Simulation summary

[HSE06 on r2SCAN+rVV10 geometries] P42/nmc-phase ZrO2 whose cation sites are 12.5% Eu and whose O sites are 3.12% vacant, the vacancies compensating the dopant, 0 GPa, Zr28Eu4O62 quasirandom supercell, single configuration (remark: not checked against measurements; 4f levels left out): calculated band-gap energy (counting any defect levels) = 5.6 eV
[HSE06 on r2SCAN+rVV10 geometries] wz-GaN with a cation-site Gd concentration of 33.3%, (0001) epitaxial film, biaxial strain of -1%, alloy modelled by one Ga32Gd16N48 SQS, spatially uniform P reversal passing through hexagonal BN-like layers (remark: 4f levels left out): calculated band-gap energy (at the transition state) = 2.4 eV
[DFT (PBEsol)] Ba,W co-doped antipolar orthorhombic Pbca ZrO2 with 3.12% Ba and 3.12% W on the cation sites, 0 GPa, Zr30BaWO64 quasirandom supercell, single configuration (remark: not checked against measurements): calculated band-gap energy (counting any defect levels) = 2.2 eV
[rev-vdW-DF2 with spin-orbit coupling] 2L In2S3 (α-In2Se3 type, fourfold sides outward, AbBcA BaCcB), -4% equibiaxial strain, bottom-up stacking notation, uppercase anions (remark: not checked against measurements; a layer's own planes slip at some shifts, so it may keep its form only by symmetry): calculated band-gap energy = 0.9 eV
[HSE06 on r2SCAN+rVV10 geometries] monoclinic (P21/c) HfO2 with Si on 6.25% of the cation sites and Ti on 6.25% of the cation sites, stress-free, one quasi-random Hf28Si2Ti2O64 cell (remark: not checked against measurements; a more distorted form of the stress-free monoclinic phase is lower): calculated band-gap energy (counting any defect levels) = 4.7 eV
[HSE06 on r2SCAN+rVV10 geometries] single H-MoTe2 sheet on a polar single sheet of Ga2Te3 in the α-In2Se3 structure type, 2×2 on √3×√3 cells, rotated by 30°, the polar layer strained to fit, the polar layer's dipole away from H-MoTe2, which lies on its sixfold side (remark: not checked against measurements): calculated band-gap energy = 0.4 eV
[DFT-LDA] polar orthorhombic (Pca21) Hf0.5Zr0.5O2 with Zn on 3.12% of the cation sites and compensating vacancies on 1.56% of the O sites, clamped to the polar phase's (111) plane at 0% biaxial strain, in its own lowest orientation, one quasi-random Zr16Hf15ZnO63 cell (remark: not checked against measurements): calculated band-gap energy (counting any defect levels) = 3.5 eV
[HSE06 on r2SCAN+rVV10 geometries] Ce-substituted Pca2₁ ZrO2, 12.5% of cation sites, (111) film with ε_xx = ε_yy = +2% in the film plane, one Zr28Ce4O64 SQS supercell, all polar units switched together via the tetragonal phase: calculated band-gap energy (at the transition state) = 3.9 eV
[r2SCAN+rVV10] bilayer of GaSe-type Ga2SeTe (Te-Ga-Ga-Se from the bottom) on SnSe2 in AbC BaaB stacking, site letters run upward, cations lowercase and anions uppercase, layers constrained to equal in-plane lattice constants (remark: not checked against measurements; rough, as the gap is nearly or fully closed): calculated band-gap energy = 0.0 eV
[HSE06 on r2SCAN+rVV10 geometries] SnS2 monolayer on a polar CuBiP2S6 monolayer, √3×√3 supercell stacked on 1×1 with a 30° rotation, lattice mismatch taken up by the polar layer, whose dipole points away from the SnS2 on its side without Cu (remark: not checked against measurements): calculated band-gap energy = 1.9 eV
[HSE06 on r2SCAN+rVV10 geometries] HfO2, tetragonal, S.G. P42/nmc, cation sites 6.25% Al and 3.12% Mo, 0 GPa, Hf29Al2MoO64 quasirandom supercell, single configuration (remark: not checked against measurements; the tetragonal cell is distorted, and is tetragonal only on average): calculated band-gap energy (counting any defect levels) = 3.6 eV
[HSE06 on r2SCAN+rVV10 geometries] antipolar orthorhombic (Pbca) Hf0.5Zr0.5O2 with Ho on 12.5% of the cation sites and compensating vacancies on 3.12% of the O sites, stress-free, one quasi-random Hf14Zr14Ho4O62 cell (remark: not checked against measurements; 4f levels left out): calculated band-gap energy (counting any defect levels) = 5.3 eV
[HSE06 on r2SCAN+rVV10 geometries] AlN in the flat-layer P6_3/mmc-type hexagonal structure (planarity imposed), with Ca on 8.33% and Ti on 8.33% of cation sites, lattice-matched in plane to wurtzite (0001), biaxially strained by -2%, one SQS supercell (Al40Ca4Ti4N48) (remark: this method missed its lab check): calculated band-gap energy (counting any defect levels) = 2.3 eV
[HSE06 on r2SCAN+rVV10 geometries] Hf0.5Zr0.5O2 in the polar orthorhombic phase (space group Pca2_1, No. 29) with uncompensated V_O on 3.12% of O sites, (001) film with ε_xx = ε_yy = -2% in the film plane, one Hf16Zr16O62 SQS supercell, all polar units switched together via the tetragonal phase: calculated band-gap energy (at the transition state) = 2.0 eV
[HSE06 on r2SCAN+rVV10 geometries] wurtzite AlN with 8.33% Mg and 8.33% Ti on the cation sublattice, (0001) film, equibiaxial strain +3%, one SQS realization (Al40Mg4Ti4N48), lowest unconstrained path found for polarization switching in 48 f.u.: calculated band-gap energy (at the transition state) = 2.8 eV
[r2SCAN+rVV10] SrTiO3 perovskite (2 Na_Sr + 1 O vacancy per 8 f.u.), lowest-energy config. found, stress σ = 0, s.g. P1 (remark: not checked against measurements; its symmetry isn't settled): calculated band-gap energy = 2.3 eV
[r2SCAN+rVV10] ZrSSe-on-ZrS2 bilayer, AbC BcA stacked, with the ZrSSe layer ordered S-Zr-Se upward, site letters run upward, cations lowercase and anions uppercase, layers constrained to equal in-plane lattice constants (remark: not checked against measurements): calculated band-gap energy = 0.8 eV
[HSE06 on r2SCAN+rVV10 geometries] polar orthorhombic (Pca21) ZrO2 with Sc on 12.5% of the cation sites and compensating vacancies on 3.12% of the O sites, (001) layer under equibiaxial strain of +2%, one Zr28Sc4O62 special quasi-random cell, domain-wall-free switching with interchange of spacer and polar sublayers (remark: the polar phase is strongly distorted): calculated band-gap energy (at the transition state) = 5.3 eV
[HSE06 on r2SCAN+rVV10 geometries] Sc/P co-substituted Pca2₁ HfO2 (Sc on 6.25% of cation sites, P on 6.25% of cation sites), fully relaxed, one Hf28Sc2P2O64 SQS, uniform switching through the tetragonal P4_2/nmc structure (remark: the tetragonal structure is distorted): calculated band-gap energy (at the transition state) = 5.7 eV
[HSE06 hybrid DFT] monoclinic (P21/c) Hf0.5Zr0.5O2 with Sc on 12.5% of the cation sites and Mo on 6.25% of the cation sites, stress-free, one quasi-random Hf13Zr13Sc4Mo2O64 cell (remark: not checked against measurements): calculated band-gap energy (counting any defect levels) = 3.1 eV
[r2SCAN meta-GGA] La,V co-doped antipolar orthorhombic Pbca HfO2 with 3.12% La and 3.12% V on the cation sites, 0 GPa, Hf30LaVO64 quasirandom supercell, single configuration (remark: not checked against measurements): calculated band-gap energy (counting any defect levels) = 1.9 eV
[HSE06 on r2SCAN+rVV10 geometries] polar orthorhombic (Pca21) HfO2 with Sr on 6.25% of the cation sites and compensating vacancies on 3.12% of the O sites, (111) film at +2% biaxial strain, one quasi-random Hf30Sr2O62 cell, uniform polarization reversal with the polar and spacer layers swapping roles (remark: the polar phase is strongly distorted): calculated band-gap energy (at the transition state) = 5.7 eV
[HSE06 on r2SCAN+rVV10 geometries] perovskite SrTiO3 with 4 Ca for Sr in 8 formula units, one quasi-random cell, (111) film clamped to the lattice of SrRuO3, space group P1 (remark: not checked against measurements): calculated band-gap energy = 3.6 eV
[HSE06 on r2SCAN+rVV10 geometries] polar orthorhombic (Pca21) Hf0.5Zr0.5O2 with Ti on 12.5% of the cation sites, (001) film at -2% biaxial strain, one quasi-random Hf14Zr14Ti4O64 cell, uniform polarization reversal with the polar and spacer layers swapping roles: calculated band-gap energy (at the transition state) = 4.7 eV